First-principles data

## single nickel adatom on a free-standing 2H-MoS2 monolayer compressed biaxially by 2%
HSE06 results
equilibrium charge state at midgap: 0.00 e
largest stable q (signed): 1 e
minimum stable charge state: 0.00 e

## S on Se's site in free-standing monolayer GeSe (puckered)
HSE06 results
equilibrium charge state at midgap: 0.00 e
only thermodynamically stable charge state: 0.00 e

## substitutional Cl at the Se site in a freestanding 2H-WSe2 monolayer under a compressive biaxial strain of 2%
rev-vdW-DF2 results
equilibrium charge state at midgap: 1 e

## interstitial Nb inside the layer in free-standing monolayer 2H-WS2
HSE06 results
equilibrium charge state at midgap: 0.00 e
largest stable q (signed): 1 e
minimum stable charge state: -1 e

## Sb_B–H_ad complex in free-standing monolayer h-BN
HSE06 results
equilibrium charge state at midgap: 0.00 e
largest stable q (signed): 1 e
minimum stable charge state: -1 e